Calculated properties

We ran MACE-MPA-0 (machine-learned potential) on the Ti-Ni-Cu compound TiNi5Cu10 in Cmmm and found that its cell volume per atom is 11.9 A^3/atom.
We ran HSE06 on SrSbAsO6 in P-31c and found that its E_onset (α = 10 μm⁻¹) is 5.924 eV, its optical reflectance for 589 nm light is 7.935 %, its refractive index n (λ = 589 nm) is 1.784, its 589 nm extinction coefficient is 0.000, its refractive index n (λ = 193 nm) is 2.158 and its 193 nm extinction coefficient is 0.293.
We ran HSE06 on the yttrium indium sulfide YInS2 in R-3m (remark: doubtful: it includes the strain energy of another functional's geometry) and found that its ΔEf is -1.56 eV per atom.
We ran PBEsol on the barium cobalt vanadium oxide Ba3CoV2O9 in P-3m1 (in the unit cell of Ba3CoNb2O9) and found that its near-Fermi-level density of states (DOS, window half-width ≈ 0.4 eV) is 0.229 states/eV per atom, its spin polarisation in the vicinity of the Fermi level is -94.85 % and its maximum local spin moment is 2.567 μ_B.
We ran HSE06 on K3SbO4 in P-43n and found that its calculated smallest direct gap is 4.471 eV.
We ran MACE-MPA-0 (machine-learned potential) on Ta2W3 in R-3m (-4.5% uniaxial strain along [0001]) and found that its energy difference ΔE with respect to the unstrained lattice is 33.58 meV per atom and its uniaxial stress σ (positive in tension) is -15.10 GPa.
When Nb7Ni in I4/mmm is calculated with PBEsol, the near-Fermi-level density of states (DOS, window half-width ≈ 0.2 eV) is 0.865 states/eV per atom.
When the cesium lead bromide CsPbBr3 in Cmcm (-1% [100] uniaxial strain) is calculated with HSE06, the calculated band gap is 3.70 eV.
We ran HSE06 on the aluminum copper silver oxide Al2CuAgO4 in P-6m2 and found that its bulk modulus B is 177 GPa.
When the Mo-Co compound Mo7Co in R-3m is calculated with r²SCAN (remark: not the ground state), the ΔEf is 0.09 eV per atom.
We ran r2SCAN+D3(BJ) on C2H8N4O3 in P2_1/c (at a pressure of 2 GPa) (remark: doubtful) and found that its average electron effective mass is 2.17 m_e.
When the Co-Ag compound Co7Ag in P-6m2 (+2.4% [11-20] uniaxial strain) is calculated with EAM (force field), the cell volume per atom is 12.1 A^3/atom.
We ran TASK on ordered BeS0.5Se0.5 in I-42d and found that its calculated band gap is 4.02 eV.
We ran PBEsol on the Cr-Co compound Cr3Co in Pm-3n (+1.6% strain along the [001] axis, no transverse cell relaxation) and found that its near-Fermi-level density of states (DOS, window half-width ≈ 0.2 eV) is 1.444 states/eV per atom, its spin polarisation in the vicinity of the Fermi level is -9.75 %, its maximum local spin moment is 0.717 μ_B, its MAE (positive for easy axis) is -0.005 meV per atom, its Ku is -0.070 MJ/m³ and its local orbital moment on the most magnetic species is 0.037 μ_B.
When Ag2ClI in P3m1 (+0.5% uniaxial strain along [11-20]) is calculated with PBEsol, the calculated smallest direct gap is 0.808 eV.
When the Fe-Pt-Pd compound Fe2Pt3Pd2 in C2/m is calculated with HSE06, the magnetic moment is 1.19 Bohr magnetons per atom.